We ran DFT (PBEsol) on the point defect Ge_Sb in Ba2Au4Ga3Sb (P-4m2, tetragonal) (substituted fraction x = 1/4) and found that its DOS within ~0.4 eV of EF is 0.494 states/eV per atom.
When the point defect Cl_I (1-fold site) in AgTl2I3 (R-3, rhombohedral) (substituted fraction x = 1/18) is calculated with DFT (r2SCAN), the lattice parameter along the a axis is 10.55 angstrom, the lattice parameter c is 19.95 angstrom, the average distance from the impurity site to its closest neighbour is 2.529 angstrom and the relative variation of the volume per atom is -1.340 %.
We ran DFT (PBEsol) on HfNbN2 (Pbcm) and found that its calculated energy gap is 0.00 eV.
We ran DFT (PBEsol) on La2Zn3AlGe4 (C222, orthorhombic) and found that its DOS within ~0.4 eV of EF is 0.420 states/eV per atom.
When the neutral point defect Va_Al (site 2 of 4) in Hf3NbAl8 (R3m, rhombohedral) (cell size N_atoms = 48) is calculated with DFT (r2SCAN), the mean radial displacement of the defect's first coordination shell (positive outward) is -0.154 angstrom and the greatest distance moved by any host atom is 0.177 angstrom.
We ran hybrid DFT (HSE06) on a (11-20)-oriented surface of Sr2CuGa (R3m, rhombohedral) (4.3 Å slab) and found that its DOS within ~0.2 eV of EF is 0.836 states/eV per atom.
We ran DFT (PBEsol) on the neutral point defect Ca_Al (5-fold site) in Ca2MgZn4Al3 (P-4m2, tetragonal) (30-atom supercell, referenced to the pure elements) and found that its ΔEf is 1.22 eV.
When Co2PtNi9 (P-3m1, trigonal) is calculated with MACE-MPA-0 (machine-learned potential), the transverse elastic wave velocity in the polycrystal is 3.139 km s⁻¹ and the θD from elastic constants is 463.7 K.
We ran PET-OMat-S (machine-learned potential) on Y2CoNi3Ge4 (P-4m2, tetragonal) and found that its V/N is 16.0 A^3/atom.
When a (100)-oriented surface of ScAgTe2 (P-421m, tetragonal) (13.4 Å slab) is calculated with BEEF-vdW (remark: doubtful: it includes the strain energy of another functional's geometry), the γ_surf is 0.37 J m-2.
When Mn4Ir2Co4CuAuAl4 (I-42m, tetragonal) is calculated with PET-OMat-S (machine-learned potential), the bulk modulus B is 168 GPa.
When the point defect Te_S (site 1 of 3) in Cd5Zn3S3Se5 (P3m1, trigonal) (substituted fraction x = 1/9) is calculated with PET-OMat-S (machine-learned potential), the ΔE_sub is 0.24 eV.
We ran DFT (r2SCAN) on the neutral point defect Va_Hf (site 3 of 3) in Hf5Te8 (C2/m, monoclinic) (26-atom supercell, Hf-rich conditions) and found that its ΔEf is 1.49 eV.
We ran r2SCAN+SOC on MgPt5P (P4/mmm) and found that its DOS within ~0.4 eV of EF is 0.409 states/eV per atom.
When LaCu2InO4 (P-3m1, trigonal) is calculated with DFT (r2SCAN), the V/N is 16.0 A^3/atom.
We ran DFT (r2SCAN) on the neutral point defect H_i in Cd2Hg2STe3 (Pmm2, orthorhombic) (32-atom supercell, referenced to the pure elements) and found that its ΔEf is 0.95 eV.
When a free-standing 2D crystal of Mg2VBr6 (C2/m, monoclinic) (2 monolayers) is calculated with r2SCAN+D3(BJ), the magnetic moment per atom is 0.33 μB per atom.
When the (10-10) surface of ScRuSi (P-62m) (17.8 Å film) is calculated with DFT (PBEsol), the vacuum work function is 3.98 eV.
When the point defect Ni_Au in AcAuAsH (P3m1, trigonal) (substituted fraction x = 1/8) is calculated with r2SCAN+rVV10, the calculated HOMO-LUMO energy gap ΔEHL is 0.000 eV.
When the point defect Pb_Cr (site 2 of 2) in Cr4GeSe8 (R-3m, rhombohedral) (substituted fraction x = 1/8) is calculated with hybrid DFT (HSE06), the net spin magnetisation per cell is 17.89 Bohr magnetons and the largest atomic spin magnetic moment is 3.255 Bohr magnetons.
When the point defect S_O (site 2 of 10) in TaNb3O10 (P1, triclinic) (substituted fraction x = 1/20) is calculated with SevenNet-0 (machine-learned potential), the ΔE_sub is 3.20 eV.
When a free-standing 2D crystal of copper germanate (C2/m, monoclinic) (2 monolayers) is calculated with HSE06+D3 (remark: not the ground state), the mean nearest-neighbor separation is 1.793 angstrom, the thickness between the outermost atoms is 13.37 angstrom and the average layer spacing d_avg is 7.160 angstrom.
When Bi substituting for Sc in Sc2AsSe (P63/mmc) (25% Bi) is calculated with DFT (LDA), the DOS within ~0.4 eV of EF is 0.493 states/eV per atom.
We ran PET-OMat-S+D3(BJ) (machine-learned potential) on the neutral point defect Va_P (site 3 of 5) in In2Al3P5 (Cm, monoclinic) (30-atom supercell, referenced to the pure elements) and found that its ΔEf is 2.31 eV.
We ran N12 on the (11-20) surface of CoWP2 (P63/mmc) (4.9 Å film) and found that its calculated energy gap is 0.00 eV.
We ran DFT (r2SCAN) on the neutral point defect Hf_Ti in Hf3Ti2Sb3 (P63/mcm, hexagonal) (cell size N_atoms = 32) and found that its mean radial displacement of the defect's first coordination shell (positive outward) is 0.043 angstrom and its greatest distance moved by any host atom is 0.045 angstrom.
When Ti7Ni3 (P63mc, hexagonal) is calculated with BLYP (remark: doubtful: it includes the strain energy of another functional's geometry), the enthalpy of formation is -0.23 eV per atom.
We ran WC on a (001)-oriented surface of TiTaMo2 (Cmcm, orthorhombic) (6.7 Å slab) (remark: doubtful: it includes the strain energy of another functional's geometry) and found that its γ_surf is 2.77 J m-2.
We ran DFT (PBEsol) on In6GaBi (P4/mmm, tetragonal) and found that its lattice parameter along the a axis is 4.822 angstrom, its lattice parameter c is 8.772 angstrom, its theoretical density is 7.878 g/cm³, its mean nearest-neighbor separation is 3.217 angstrom and its average distance between In and its 12 nearest neighbours is 3.310 angstrom.
We ran MACE-MPA-0 (machine-learned potential) on the point defect Sn_As in In6P5As (Pm, monoclinic) (substituted fraction x = 1/4) and found that its ΔE_sub is 1.05 eV.
When a (100)-oriented surface of ScNiC2 (P4/nmm, tetragonal) (6.7 Å slab) is calculated with r2SCAN+rVV10, the vacuum work function is 3.91 eV.
When the point defect Cd_Al in Rh6Al2B (Fm-3m, cubic) (substituted fraction x = 1/8) is calculated with hybrid DFT (HSE06), the DOS within ~0.4 eV of EF is 0.497 states/eV per atom.